Simulation summary

| Formula | Space group | Case | observed | Theory | Electronic DOS in a window of about ±0.4 eV centered on the Fermi energy [states/eV per atom] | Largest local magnetic moment (spin contribution) [μB] |
|---|---|---|---|---|---|---|
| FeP | Pnma | on the lattice of FeAs | unstrained FeP (MnP type, Pnma): ordered moment = 0.41 μB (for Fe, double-helix order) | rSCAN | 0.241 | 1.793 |